DFT results

r2SCAN molecular dynamics gives one impact of a neutral 50 eV Ar atom on amorphous SiO₂ with 2.1 OSiMe3 and 2.1 OH groups per nm² (θi = 0°, b = 1.65 Å from H at +1.5 Å and 0.92 Å from O at −1.2 Å relative to the top, T_slab = 0 K) (remark: not checked against measurements; the slab is thin for this impact; one trajectory, not a mean; a learned potential made the glass) an exit angle of the transmitted Ar (from the normal) of 21 degrees and a scattering angle of the transmitted Ar (from its incident direction) of 21 degrees.
HSE06 gives wurtzite-type AlN with strontium substituted on 25% and germanium on 25% of the cation sites (fully relaxed, single Al₂₄Sr₁₂Ge₁₂N₄₈ SQS) (remark: not checked against measurements) a lattice constant a of 3.343 Å and a lattice constant c of 5.254 Å.